{"formula": "cubic burnt lime", "sg": "Fm-3m, No. 225", "case": "temperature: 300", "xc": "Boltzmann equation in PET-MAD, on a structure that the potential relaxed and DFT didn't", "coherence fraction κ_C/κ_L at 300 K (MLIP, BTE) [%]": 0.52, "relative weight of the four-phonon channel in the scattering of phonons that carry heat, from MLIP-based Boltzmann transport at 300 K [%]": 10.5, "cutoff MFP giving half of the total lattice thermal conductivity at 300 K by the BTE with a machine-learned force field [nm]": 29.2, "MLIP lattice thermal conductivity in the a direction at 300 K from the phonon BTE [W/mK]": 26.26, "lattice thermal conductivity along the b axis at 300 K from the Boltzmann transport equation with a machine-learning potential [W/mK]": 26.26, "lattice thermal conductivity along the c axis at 300 K (BTE, MLIP) [W/mK]": 26.26, "lab value": "CaO (rock salt, Fm-3m): thermal conductivity 29 W/(m K) (293 K)"}
{"formula": "orthorhombic GaAl2AsSe3", "sg": "Pmm2, No. 25", "case": "temperature: 300", "xc": "Boltzmann equation in PET-MAD, on a structure that the potential relaxed and DFT didn't", "coherence fraction κ_C/κ_L at 300 K (MLIP, BTE) [%]": 0.54, "relative weight of the four-phonon channel in the scattering of phonons that carry heat, from MLIP-based Boltzmann transport at 300 K [%]": 11.4, "cutoff MFP giving half of the total lattice thermal conductivity at 300 K by the BTE with a machine-learned force field [nm]": 80.5, "MLIP lattice thermal conductivity in the a direction at 300 K from the phonon BTE [W/mK]": 16.60, "lattice thermal conductivity along the b axis at 300 K from the Boltzmann transport equation with a machine-learning potential [W/mK]": 7.96, "lattice thermal conductivity along the c axis at 300 K (BTE, MLIP) [W/mK]": 8.61}
{"formula": "CuAu2TaTe2Se2", "sg": "Cmm2", "case": "temperature: 300", "xc": "Boltzmann equation in PET-MAD, on a structure that the potential relaxed and DFT didn't", "coherence fraction κ_C/κ_L at 300 K (MLIP, BTE) [%]": 3.42, "relative weight of the four-phonon channel in the scattering of phonons that carry heat, from MLIP-based Boltzmann transport at 300 K [%]": 17.5, "cutoff MFP giving half of the total lattice thermal conductivity at 300 K by the BTE with a machine-learned force field [nm]": 90.5, "MLIP lattice thermal conductivity in the a direction at 300 K from the phonon BTE [W/mK]": 1.67, "lattice thermal conductivity along the b axis at 300 K from the Boltzmann transport equation with a machine-learning potential [W/mK]": 1.55, "lattice thermal conductivity along the c axis at 300 K (BTE, MLIP) [W/mK]": 1.46}
{"formula": "monoclinic RbCoMnO4", "sg": "P2_1/m, No. 11", "case": "temperature: 300", "xc": "Boltzmann equation in PET-OMat, on a structure that the potential relaxed and DFT didn't", "coherence fraction κ_C/κ_L at 300 K (MLIP, BTE) [%]": 2.00, "relative weight of the four-phonon channel in the scattering of phonons that carry heat, from MLIP-based Boltzmann transport at 300 K [%]": 6.0, "cutoff MFP giving half of the total lattice thermal conductivity at 300 K by the BTE with a machine-learned force field [nm]": 25.6, "MLIP lattice thermal conductivity in the a direction at 300 K from the phonon BTE [W/mK]": 23.19, "lattice thermal conductivity along the b axis at 300 K from the Boltzmann transport equation with a machine-learning potential [W/mK]": 25.37, "lattice thermal conductivity along the c axis at 300 K (BTE, MLIP) [W/mK]": 2.52}
{"formula": "VPO5", "sg": "P4/nmm", "case": "temperature: 300", "xc": "Boltzmann equation in PET-MAD, on a structure that the potential relaxed and DFT didn't", "coherence fraction κ_C/κ_L at 300 K (MLIP, BTE) [%]": 5.61, "relative weight of the four-phonon channel in the scattering of phonons that carry heat, from MLIP-based Boltzmann transport at 300 K [%]": 14.5, "cutoff MFP giving half of the total lattice thermal conductivity at 300 K by the BTE with a machine-learned force field [nm]": 8.2, "MLIP lattice thermal conductivity in the a direction at 300 K from the phonon BTE [W/mK]": 9.92, "lattice thermal conductivity along the b axis at 300 K from the Boltzmann transport equation with a machine-learning potential [W/mK]": 9.92, "lattice thermal conductivity along the c axis at 300 K (BTE, MLIP) [W/mK]": 0.96}
{"formula": "Sr2AuAs", "sg": "Fm-3m", "case": "temperature: 300", "xc": "Boltzmann equation in PET-MAD, on a structure that the potential relaxed and DFT didn't", "coherence fraction κ_C/κ_L at 300 K (MLIP, BTE) [%]": 12.92, "relative weight of the four-phonon channel in the scattering of phonons that carry heat, from MLIP-based Boltzmann transport at 300 K [%]": 11.9, "cutoff MFP giving half of the total lattice thermal conductivity at 300 K by the BTE with a machine-learned force field [nm]": 3.6, "MLIP lattice thermal conductivity in the a direction at 300 K from the phonon BTE [W/mK]": 1.13, "lattice thermal conductivity along the b axis at 300 K from the Boltzmann transport equation with a machine-learning potential [W/mK]": 1.13, "lattice thermal conductivity along the c axis at 300 K (BTE, MLIP) [W/mK]": 1.13}
{"formula": "trigonal LuCu6ScIn4O12", "sg": "P-31m, No. 162", "case": "temperature: 300, grain: 50", "xc": "Boltzmann equation in PET-MAD, on a structure that the potential relaxed and DFT didn't", "coherence fraction κ_C/κ_L at 300 K (MLIP, BTE) [%]": 3.95, "relative weight of the four-phonon channel in the scattering of phonons that carry heat, from MLIP-based Boltzmann transport at 300 K [%]": 9.9, "cutoff MFP giving half of the total lattice thermal conductivity at 300 K by the BTE with a machine-learned force field [nm]": 98.5, "MLIP lattice thermal conductivity in the a direction at 300 K from the phonon BTE [W/mK]": 10.36, "lattice thermal conductivity along the b axis at 300 K from the Boltzmann transport equation with a machine-learning potential [W/mK]": 10.36, "lattice thermal conductivity along the c axis at 300 K (BTE, MLIP) [W/mK]": 10.19}
{"formula": "cubic ZnV2O4", "sg": "Fd-3m, No. 227", "case": "temperature: 300", "xc": "Boltzmann equation in PET-OMat, on a structure that the potential relaxed and DFT didn't", "coherence fraction κ_C/κ_L at 300 K (MLIP, BTE) [%]": 3.95, "relative weight of the four-phonon channel in the scattering of phonons that carry heat, from MLIP-based Boltzmann transport at 300 K [%]": 4.5, "cutoff MFP giving half of the total lattice thermal conductivity at 300 K by the BTE with a machine-learned force field [nm]": 67.3, "MLIP lattice thermal conductivity in the a direction at 300 K from the phonon BTE [W/mK]": 17.64, "lattice thermal conductivity along the b axis at 300 K from the Boltzmann transport equation with a machine-learning potential [W/mK]": 17.64, "lattice thermal conductivity along the c axis at 300 K (BTE, MLIP) [W/mK]": 17.64}
{"formula": "TiGeO4", "sg": "Cmmm", "case": "temperature: 300", "xc": "Boltzmann equation in PET-MAD, on a structure that the potential relaxed and DFT didn't", "coherence fraction κ_C/κ_L at 300 K (MLIP, BTE) [%]": 2.89, "relative weight of the four-phonon channel in the scattering of phonons that carry heat, from MLIP-based Boltzmann transport at 300 K [%]": 7.0, "cutoff MFP giving half of the total lattice thermal conductivity at 300 K by the BTE with a machine-learned force field [nm]": 21.4, "MLIP lattice thermal conductivity in the a direction at 300 K from the phonon BTE [W/mK]": 15.76, "lattice thermal conductivity along the b axis at 300 K from the Boltzmann transport equation with a machine-learning potential [W/mK]": 12.71, "lattice thermal conductivity along the c axis at 300 K (BTE, MLIP) [W/mK]": 25.04}
{"formula": "Cs8SnSb4", "sg": "Fd-3m", "case": "temperature: 300", "xc": "Boltzmann equation in PET-MAD, on a structure that the potential relaxed and DFT didn't", "coherence fraction κ_C/κ_L at 300 K (MLIP, BTE) [%]": 20.00, "relative weight of the four-phonon channel in the scattering of phonons that carry heat, from MLIP-based Boltzmann transport at 300 K [%]": 7.0, "cutoff MFP giving half of the total lattice thermal conductivity at 300 K by the BTE with a machine-learned force field [nm]": 29.2, "MLIP lattice thermal conductivity in the a direction at 300 K from the phonon BTE [W/mK]": 0.38, "lattice thermal conductivity along the b axis at 300 K from the Boltzmann transport equation with a machine-learning potential [W/mK]": 0.38, "lattice thermal conductivity along the c axis at 300 K (BTE, MLIP) [W/mK]": 0.38}
{"formula": "TaPO5", "sg": "P4/n", "case": "temperature: 300", "xc": "Boltzmann equation in PET-MAD, on a structure that the potential relaxed and DFT didn't", "coherence fraction κ_C/κ_L at 300 K (MLIP, BTE) [%]": 3.00, "relative weight of the four-phonon channel in the scattering of phonons that carry heat, from MLIP-based Boltzmann transport at 300 K [%]": 11.0, "cutoff MFP giving half of the total lattice thermal conductivity at 300 K by the BTE with a machine-learned force field [nm]": 18.2, "MLIP lattice thermal conductivity in the a direction at 300 K from the phonon BTE [W/mK]": 8.05, "lattice thermal conductivity along the b axis at 300 K from the Boltzmann transport equation with a machine-learning potential [W/mK]": 8.05, "lattice thermal conductivity along the c axis at 300 K (BTE, MLIP) [W/mK]": 6.40}
{"formula": "orthorhombic AgCuO2", "sg": "Pmna, No. 53", "case": "temperature: 300", "xc": "Boltzmann equation in PET-OMat, on a structure that the potential relaxed and DFT didn't", "coherence fraction κ_C/κ_L at 300 K (MLIP, BTE) [%]": 3.15, "relative weight of the four-phonon channel in the scattering of phonons that carry heat, from MLIP-based Boltzmann transport at 300 K [%]": 7.9, "cutoff MFP giving half of the total lattice thermal conductivity at 300 K by the BTE with a machine-learned force field [nm]": 20.1, "MLIP lattice thermal conductivity in the a direction at 300 K from the phonon BTE [W/mK]": 8.52, "lattice thermal conductivity along the b axis at 300 K from the Boltzmann transport equation with a machine-learning potential [W/mK]": 8.96, "lattice thermal conductivity along the c axis at 300 K (BTE, MLIP) [W/mK]": 8.13}
{"formula": "Ba3CaCe4P8", "sg": "R-3m", "case": "temperature: 300", "xc": "Boltzmann equation in PET-OMat, on a structure that the potential relaxed and DFT didn't", "coherence fraction κ_C/κ_L at 300 K (MLIP, BTE) [%]": 5.44, "relative weight of the four-phonon channel in the scattering of phonons that carry heat, from MLIP-based Boltzmann transport at 300 K [%]": 6.9, "cutoff MFP giving half of the total lattice thermal conductivity at 300 K by the BTE with a machine-learned force field [nm]": 42.6, "MLIP lattice thermal conductivity in the a direction at 300 K from the phonon BTE [W/mK]": 3.25, "lattice thermal conductivity along the b axis at 300 K from the Boltzmann transport equation with a machine-learning potential [W/mK]": 3.25, "lattice thermal conductivity along the c axis at 300 K (BTE, MLIP) [W/mK]": 4.17}
{"formula": "trigonal Zn2AuScO4", "sg": "P-3m1, No. 164", "case": "temperature: 300", "xc": "Boltzmann equation in PET-MAD, on a structure that the potential relaxed and DFT didn't", "coherence fraction κ_C/κ_L at 300 K (MLIP, BTE) [%]": 1.13, "relative weight of the four-phonon channel in the scattering of phonons that carry heat, from MLIP-based Boltzmann transport at 300 K [%]": 9.0, "cutoff MFP giving half of the total lattice thermal conductivity at 300 K by the BTE with a machine-learned force field [nm]": 40.1, "MLIP lattice thermal conductivity in the a direction at 300 K from the phonon BTE [W/mK]": 18.33, "lattice thermal conductivity along the b axis at 300 K from the Boltzmann transport equation with a machine-learning potential [W/mK]": 18.33, "lattice thermal conductivity along the c axis at 300 K (BTE, MLIP) [W/mK]": 8.17}
{"formula": "orthorhombic BeSiAsP", "sg": "Pmm2, No. 25", "case": "temperature: 300", "xc": "Boltzmann equation in PET-MAD, on a structure that the potential relaxed and DFT didn't", "coherence fraction κ_C/κ_L at 300 K (MLIP, BTE) [%]": 0.02, "relative weight of the four-phonon channel in the scattering of phonons that carry heat, from MLIP-based Boltzmann transport at 300 K [%]": 6.9, "cutoff MFP giving half of the total lattice thermal conductivity at 300 K by the BTE with a machine-learned force field [nm]": 579.1, "MLIP lattice thermal conductivity in the a direction at 300 K from the phonon BTE [W/mK]": 130.84, "lattice thermal conductivity along the b axis at 300 K from the Boltzmann transport equation with a machine-learning potential [W/mK]": 144.91, "lattice thermal conductivity along the c axis at 300 K (BTE, MLIP) [W/mK]": 85.34}
{"formula": "trigonal scandium oxysulphide", "sg": "P-3m1, No. 164", "case": "temperature: 300", "xc": "Boltzmann equation in PET-MAD, on a structure that the potential relaxed and DFT didn't", "coherence fraction κ_C/κ_L at 300 K (MLIP, BTE) [%]": 1.46, "relative weight of the four-phonon channel in the scattering of phonons that carry heat, from MLIP-based Boltzmann transport at 300 K [%]": 6.1, "cutoff MFP giving half of the total lattice thermal conductivity at 300 K by the BTE with a machine-learned force field [nm]": 21.1, "MLIP lattice thermal conductivity in the a direction at 300 K from the phonon BTE [W/mK]": 15.76, "lattice thermal conductivity along the b axis at 300 K from the Boltzmann transport equation with a machine-learning potential [W/mK]": 15.76, "lattice thermal conductivity along the c axis at 300 K (BTE, MLIP) [W/mK]": 11.06}
{"formula": "monoclinic magnesium metavanadate", "sg": "C2/m, No. 12", "case": "temperature: 300", "xc": "Boltzmann equation in PET-MAD, on a structure that the potential relaxed and DFT didn't", "coherence fraction κ_C/κ_L at 300 K (MLIP, BTE) [%]": 12.44, "relative weight of the four-phonon channel in the scattering of phonons that carry heat, from MLIP-based Boltzmann transport at 300 K [%]": 9.4, "cutoff MFP giving half of the total lattice thermal conductivity at 300 K by the BTE with a machine-learned force field [nm]": 5.1, "MLIP lattice thermal conductivity in the a direction at 300 K from the phonon BTE [W/mK]": 4.11, "lattice thermal conductivity along the b axis at 300 K from the Boltzmann transport equation with a machine-learning potential [W/mK]": 6.14, "lattice thermal conductivity along the c axis at 300 K (BTE, MLIP) [W/mK]": 3.77}
{"formula": "tetragonal MgZnSe2", "sg": "P-4m2, No. 115", "case": "temperature: 300", "xc": "Boltzmann equation in PET-MAD, on a structure that the potential relaxed and DFT didn't", "coherence fraction κ_C/κ_L at 300 K (MLIP, BTE) [%]": 0.28, "relative weight of the four-phonon channel in the scattering of phonons that carry heat, from MLIP-based Boltzmann transport at 300 K [%]": 15.7, "cutoff MFP giving half of the total lattice thermal conductivity at 300 K by the BTE with a machine-learned force field [nm]": 119.6, "MLIP lattice thermal conductivity in the a direction at 300 K from the phonon BTE [W/mK]": 17.95, "lattice thermal conductivity along the b axis at 300 K from the Boltzmann transport equation with a machine-learning potential [W/mK]": 17.95, "lattice thermal conductivity along the c axis at 300 K (BTE, MLIP) [W/mK]": 15.79}
{"formula": "cubic ZnBe3Te4", "sg": "P-43m, No. 215", "case": "temperature: 300", "xc": "Boltzmann equation in PET-MAD, on a structure that the potential relaxed and DFT didn't", "coherence fraction κ_C/κ_L at 300 K (MLIP, BTE) [%]": 0.81, "relative weight of the four-phonon channel in the scattering of phonons that carry heat, from MLIP-based Boltzmann transport at 300 K [%]": 8.3, "cutoff MFP giving half of the total lattice thermal conductivity at 300 K by the BTE with a machine-learned force field [nm]": 201.2, "MLIP lattice thermal conductivity in the a direction at 300 K from the phonon BTE [W/mK]": 26.77, "lattice thermal conductivity along the b axis at 300 K from the Boltzmann transport equation with a machine-learning potential [W/mK]": 26.77, "lattice thermal conductivity along the c axis at 300 K (BTE, MLIP) [W/mK]": 26.77}
{"formula": "rhombohedral CdInPS", "sg": "R3m, No. 160", "case": "temperature: 300", "xc": "Boltzmann equation in PET-MAD, on a structure that the potential relaxed and DFT didn't", "coherence fraction κ_C/κ_L at 300 K (MLIP, BTE) [%]": 0.42, "relative weight of the four-phonon channel in the scattering of phonons that carry heat, from MLIP-based Boltzmann transport at 300 K [%]": 25.5, "cutoff MFP giving half of the total lattice thermal conductivity at 300 K by the BTE with a machine-learned force field [nm]": 168.1, "MLIP lattice thermal conductivity in the a direction at 300 K from the phonon BTE [W/mK]": 16.67, "lattice thermal conductivity along the b axis at 300 K from the Boltzmann transport equation with a machine-learning potential [W/mK]": 16.67, "lattice thermal conductivity along the c axis at 300 K (BTE, MLIP) [W/mK]": 16.45}
{"formula": "TlBiTeSe", "sg": "R3m", "case": "temperature: 300", "xc": "Boltzmann equation in PET-MAD, on a structure that the potential relaxed and DFT didn't", "coherence fraction κ_C/κ_L at 300 K (MLIP, BTE) [%]": 14.63, "relative weight of the four-phonon channel in the scattering of phonons that carry heat, from MLIP-based Boltzmann transport at 300 K [%]": 12.3, "cutoff MFP giving half of the total lattice thermal conductivity at 300 K by the BTE with a machine-learned force field [nm]": 10.0, "MLIP lattice thermal conductivity in the a direction at 300 K from the phonon BTE [W/mK]": 1.00, "lattice thermal conductivity along the b axis at 300 K from the Boltzmann transport equation with a machine-learning potential [W/mK]": 1.00, "lattice thermal conductivity along the c axis at 300 K (BTE, MLIP) [W/mK]": 0.72}
{"formula": "triclinic Cs2TiSnMo2As2O16", "sg": "P-1, No. 2", "case": "temperature: 300", "xc": "Boltzmann equation in PET-MAD, on a structure that the potential relaxed and DFT didn't", "coherence fraction κ_C/κ_L at 300 K (MLIP, BTE) [%]": 45.38, "relative weight of the four-phonon channel in the scattering of phonons that carry heat, from MLIP-based Boltzmann transport at 300 K [%]": 19.6, "cutoff MFP giving half of the total lattice thermal conductivity at 300 K by the BTE with a machine-learned force field [nm]": 1.7, "MLIP lattice thermal conductivity in the a direction at 300 K from the phonon BTE [W/mK]": 0.96, "lattice thermal conductivity along the b axis at 300 K from the Boltzmann transport equation with a machine-learning potential [W/mK]": 1.00, "lattice thermal conductivity along the c axis at 300 K (BTE, MLIP) [W/mK]": 0.38}
{"formula": "orthorhombic K4Ag2InAlAs4", "sg": "I222, No. 23", "case": "temperature: 300", "xc": "Boltzmann equation in PET-MAD, on a structure that the potential relaxed and DFT didn't", "coherence fraction κ_C/κ_L at 300 K (MLIP, BTE) [%]": 29.00, "relative weight of the four-phonon channel in the scattering of phonons that carry heat, from MLIP-based Boltzmann transport at 300 K [%]": 18.0, "cutoff MFP giving half of the total lattice thermal conductivity at 300 K by the BTE with a machine-learned force field [nm]": 10.3, "MLIP lattice thermal conductivity in the a direction at 300 K from the phonon BTE [W/mK]": 0.53, "lattice thermal conductivity along the b axis at 300 K from the Boltzmann transport equation with a machine-learning potential [W/mK]": 0.47, "lattice thermal conductivity along the c axis at 300 K (BTE, MLIP) [W/mK]": 0.56}
{"formula": "tetragonal Li2HfTiIr2GeSi", "sg": "P-4m2, No. 115", "case": "temperature: 300", "xc": "Boltzmann equation in PET-OMat, on a structure that the potential relaxed and DFT didn't", "coherence fraction κ_C/κ_L at 300 K (MLIP, BTE) [%]": 0.79, "relative weight of the four-phonon channel in the scattering of phonons that carry heat, from MLIP-based Boltzmann transport at 300 K [%]": 4.2, "cutoff MFP giving half of the total lattice thermal conductivity at 300 K by the BTE with a machine-learned force field [nm]": 54.2, "MLIP lattice thermal conductivity in the a direction at 300 K from the phonon BTE [W/mK]": 11.81, "lattice thermal conductivity along the b axis at 300 K from the Boltzmann transport equation with a machine-learning potential [W/mK]": 11.81, "lattice thermal conductivity along the c axis at 300 K (BTE, MLIP) [W/mK]": 11.39}